{"compound": "tetragonal TaCo4Al3 intermetallic", "space_group": "No. 139", "system": "(100) surface, 6.1-Å-thick slab", "method": "HSE", "remark": "doubtful: it includes the strain energy of another functional's geometry", "surface energy [J/m2]": 2.2}
{"compound": "monoclinic potassium gold bromide KAuBr3(100) slab", "space_group": "No. 12", "system": "16.2-Å-thick slab", "method": "optB88-vdW", "remark": "doubtful: it includes the strain energy of another functional's geometry", "surface energy [J/m2]": 0.3}
{"compound": "hexagonal cadmium zinc sulfide Cd2ZnS3(10-10) slab", "space_group": "No. 186", "system": "10.4-Å-thick slab", "method": "LDA", "remark": "doubtful: it includes the strain energy of another functional's geometry", "surface energy [J/m2]": 0.4}
{"compound": "tetragonal Sc2HfIn3 intermetallic", "space_group": "No. 123", "system": "(101) surface, 9.2-Å-thick slab", "method": "r²SCAN", "surface energy [J/m2]": 1.4}